compound & space group & system & theory & remark & result & expt. \\
\hline
FeSO$_4$ (ferrous sulfate) & Pmn2$_1$ & - & r2SCAN meta-GGA & not the ground state & largest on-site spin moment 3.556 μB & FeSO4 (CrVO4 type, Cmcm): ordered moment 4.1 μB (for Fe) \\
CsAgS3 & C2/c & - & PBEsol+D3 & - & hole conductivity effective mass (directional harmonic mean) 1.651 m0 & - \\
Mg$_4$GaSn & - & film with its surfaces parallel to the (101) planes, ~11 Å thick ({111} of the parent cubic lattice), outermost Mg replaced by Cd & DFT (PBEsol) & - & work function φ 4.34 eV & - \\
La$_6$BiSe$_5$ & C2/m & Te substituting for Se (site 1 of 3), 1 of 15 replaced & HSE06 hybrid DFT & doubtful: it includes the strain energy of another functional's geometry & substitution energy E$_{sub}$ 0.95 eV & - \\
HfSeTe & C2/m & 2D sheet, 1-layer slab & r2SCAN+D3(BJ) & - & ionization potential 5.07 eV & - \\
Hf$_4$RhZn & P4/mmm & Ti substituting for Hf (13-fold site), 1 of 16 replaced & PET-MAD-S 1.6 (machine-learned potential) & - & substitution energy E$_{sub}$ 0.13 eV & - \\
L21 TaNi$_2$Al & - & (110) slab, 12.6 Å thick film & MGGAC & - & computed bandgap 0.00 eV & bulk TaNi2Al (Heusler, Fm-3m): band gap 0 eV (a metal, no gap) \\
HfZrCo$_2$Zn$_2$ & Pm & - & r2SCAN meta-GGA & - & mass density 9.586 g/cm3; average nearest-neighbor distance ⟨d$_{NN}$⟩ 2.557 Å; mean bond length at the Zr site for 15-fold coordination 2.963 Å; mean bond length at the Hf site for 15-fold coordination 2.962 Å & - \\
La$_2$ScGe$_2$ & P4/mbm & (100) slab, 11.2 Å thick film & r2SCAN meta-GGA & doubtful: the smearing may have much effect on the result & work function φ 2.38 eV & - \\
CaCo2As2 & I4/mmm & neutral Co vacancy, 25-atom cell, from the pure elements & r2SCAN meta-GGA & - & E$_{form}$ 0.24 eV & - \\
ZnSnS$_3$ & R$\bar{3}$ & - & PET-MAD-S 1.6+D3(BJ) (machine-learned potential) & - & G$_H$ 16.75 GPa; Young's modulus (Voigt–Reuss–Hill average) 44.41 GPa; elastic stiffness coefficient c$_{11}$ 137.3 GPa; elastic stiffness coefficient c$_{12}$ 58.42 GPa; elastic stiffness coefficient c$_{13}$ 15.67 GPa; elastic stiffness coefficient c$_{33}$ 34.13 GPa & - \\
BaIrO$_3$ (barium iridate) & P6$_3$mc & (11$\bar{2}$0) slab, 11.4 Å thick film & optB88-vdW & - & N(E) within ~0.2 eV of E$_F$ 0.458 states/eV per atom & - \\
ScPtAg & P4/nmm & neutral Sc antisite on the Ag site, 24-atom simulation cell & HSE12s & - & N(E) within ~0.4 eV of E$_F$ 0.456 states/eV per atom & - \\
CaAu3Zn3 & P63/m & (0001) surface, 8.4 Å film & DFT (PBEsol) & - & work function φ 3.74 eV & - \\
ordered PbS$_{0.4}$Se$_{0.6}$ & Immm & (100) slab, 8.5 Å thick film & DFT (PBEsol) & - & specific surface energy 0.32 J m-2 & - \\
La$_5$Si$_3$O & Fmmm & - & DFT (PBEsol) & - & N(E) within ~0.4 eV of E$_F$ 0.832 states/eV per atom & - \\